## CaCuSb in P63/mmc, neutral Sb vacancy, 24-atom cell
GGA-PBEsol results
remark: doubtful: the average over energy may be far from the value at the Fermi level itself, and can even change the other way
density of electronic states g(E) within roughly 0.4 eV on either side of the Fermi level: 0.201 states/eV per atom

## monoclinic ZnY6Se5 in #12, neutral native Zn interstitial, 36-atom cell
LDA results
density of electronic states g(E) within roughly 0.4 eV on either side of the Fermi level: 0.422 states/eV per atom

## tetragonal Ag2KCsF6 in #97
rSCAN results
density of electronic states g(E) within roughly 0.4 eV on either side of the Fermi level: 0.267 states/eV per atom

## monoclinic VTi5C3N3 in #6
OFR2 results
density of electronic states g(E) within roughly 0.4 eV on either side of the Fermi level: 0.386 states/eV per atom